Computed values

| crystal | symmetry | system | theory | remark | result |
|---|---|---|---|---|---|
| germanium | Fd-3m | interstitial Na at the Lomer edge dislocation, Burgers vector 1/2⟨110⟩, line along ⟨110⟩, glide plane (001), core structure: 5/7 ring, one defect per 16.1 Å of line | r²SCAN | the crystal between the cell's cores is strongly sheared | dNN(Na), bulk, q = +1 2.61 angstrom; Löwdin charge of Na in the bulk, charge state +1 0.76 e |
| zinc selenide | F-43m | Na on Zn's site at the perfect screw dislocation, Burgers vector 1/2⟨110⟩, line along ⟨110⟩, lowest core structure found, one defect per 16.0 Å of line | r²SCAN | - | shortest interatomic distance to Na at the core in charge state -1 2.73 angstrom; q_Löwdin(Na) at the dislocation core, defect charge q = -1 0.63 e; core-centre distance of the minimum-energy site, charge -1 2.4 angstrom; excess Voronoi volume of its most stable site in the clean dislocation core, for charge state -1 0.1 % |